{"compound": "Ti15Ga5Sn4", "space_group": "Ima2, #46", "method": "r²SCAN", "remark": "the magnetic order is undecided", "magnetic moment [μB per atom]": 0.00}
{"compound": "Ba4CuNiTi2O12", "space_group": "C2/m, #12", "method": "r²SCAN", "magnetic moment [μB per atom]": 0.00}
{"compound": "Sc6Hf7Ti3AsTe31", "space_group": "P3m1", "method": "r²SCAN", "magnetic moment [μB per atom]": 0.00}
{"compound": "Cu3AsTe4", "space_group": "P63mc, #186", "method": "r²SCAN", "magnetic moment [μB per atom]": 0.00}
{"compound": "TiVO4", "space_group": "C2/m, #12", "method": "r²SCAN", "remark": "the magnetic order is undecided", "magnetic moment [μB per atom]": 0.17}
{"compound": "ThSnO4", "space_group": "P2/c, #13", "method": "HSE06+D3", "magnetic moment [μB per atom]": 0.00}
{"compound": "Pd5Se4", "space_group": "P21/c, #14", "method": "r²SCAN", "magnetic moment [μB per atom]": 0.00}
{"compound": "Ta8W7Au6", "space_group": "C2/m, #12", "method": "r²SCAN", "magnetic moment [μB per atom]": 0.00}